DFT results

According to r2SCAN, orthorhombic ScTaP in Pnma (absolute temperature 300 K) (remark: metallic, and in good metals electrons carry most of the heat; the lattice part leaves out scattering by electrons, so may be too high) has a lattice heat conductivity of 16 W/mK, a κ_lat without phonon-isotope scattering of 16 W/mK, a polycrystalline lattice thermal conductivity (100 nm grain size) of 8.3 W/mK, a lattice contribution to the thermal diffusivity of 7.5 mm²/s, a CV of 2.19 MJ/(m³ K) and a heat-capacity-weighted anharmonic linewidth (% of frequency) of 0.44. According to r2SCAN+U, monoclinic AgNiF6 in P21/c (absolute temperature 600 K) has a lattice heat conductivity of 3.6 W/mK, a κ_lat without phonon-isotope scattering of 3.6 W/mK, a polycrystalline lattice thermal conductivity (100 nm grain size) of 3.1 W/mK, a lattice contribution to the thermal diffusivity of 1.1 mm²/s, a CV of 3.19 MJ/(m³ K) and a heat-capacity-weighted anharmonic linewidth (% of frequency) of 6.4.